Q: What does r²SCAN give for hexagonal WSi2 [P6222] (+1.6% uniaxial strain along [1-100]) (remark: doubtful: the gap is so narrow that the bands may be crossed or inverted)?
A: The calculated band gap is 0.1 eV.
Experimentally, WSi2 (hexagonal, P6222) has a band gap of 0.4 eV (film, resistivity vs temperature).